Calculated properties

Formula; Symmetry; System; Functional; Remark; Result
4H-carborundum; P63mc, no. 186; carbon–vacancy complex (C(Si)–V(Si)), hh configuration (hexagonal Si site + hexagonal Si site), total magnetic moment 1 μB for q = +1 and 0 μB for q = 0; DD-r2SCAN + one-dimensional multiphonon theory with HSE06 coupling; "the same atoms are lower as another defect; may be a broken-symmetry spin state; the spin is unsure; from an extrapolated curve; other routes probably dominate; such values missed their lab check badly, and real capture can be far faster"; direct nonradiative multiphonon electron capture cross section at T = 300 K, initial charge state +1 5.4e-22 cm²
rutile TiO2; P42/mnm; Mo on Ti's site, net spin 0 μB at charge +2 and 1 μB at charge +1; HISS + one-dimensional multiphonon theory with HSE06 coupling; "depends on the cell's size; from an extrapolated curve; other routes probably dominate; such values missed their lab check badly, and real capture can be far faster"; direct nonradiative multiphonon electron capture cross section at T = 300 K, initial charge state +2 2.4e-16 cm²
β-Ga2O3; C2/m; Ca on Ga's site next to a vacancy of O, on the Ga site with 6 O neighbours at a mean 2.00 Å and the O site with 3 Ga neighbours at a mean 1.87 Å, net spin 1 μB at charge 0 and 0 μB at charge -1, in a metastable form at charge 0; HSE06 + one-dimensional multiphonon theory; "one charge is never the lowest (negative U); the host also self-traps holes; other routes probably dominate; such values missed their lab check badly, and real capture can be far faster"; "direct MPE hole capture cross section at 300 K (initial charge -1) 1.5e-16 cm²; direct MPE hole capture cross section at 150 K (initial charge -1) 1e-16 cm²; direct MPE hole capture cross section at 450 K (initial charge -1) 2.8e-16 cm²; direct multiphonon hole capture coefficient at 300 K for the defect in charge state -1 9.2e-10 cm³/s; apparent activation energy E_σ for hole capture at charge -1, from the cross-section near 300 K 0.03 eV"
alpha-aluminium oxide; R-3c, no. 167; nitrogen–vacancy complex (N(O)–V(O)), total magnetization (μB): 1 for q = +2, 0 for q = +1, metastable minimum for q = +1; HSE06 + one-dimensional multiphonon theory; "depends on where the coupling is taken; such values missed their lab check badly, and real capture can be far faster"; "direct MPE hole capture cross section at 300 K (initial charge +1) 4.2e-18 cm²; direct MPE hole capture cross section at 150 K (initial charge +1) 5.4e-19 cm²; direct MPE hole capture cross section at 450 K (initial charge +1) 1.1e-17 cm²; direct multiphonon hole capture coefficient at 300 K for the defect in charge state +1 3.4e-11 cm³/s; apparent activation energy E_σ for hole capture at charge +1, from the cross-section near 300 K 0.07 eV"
wurtzite gallium(III) nitride; P63mc, no. 186; aluminum–lithium complex (Al(Ga)–Li(Ga)), spin-polarized, total moment 3 μB at charge state +1 and 2 μB at charge state 0; HISS + one-dimensional multiphonon theory with HSE06 coupling; "the same atoms are lower as another defect; the spin is unsure; such values missed their lab check badly, and real capture can be far faster"; direct MPE hole capture cross section at 300 K (initial charge 0) 5.7e-15 cm²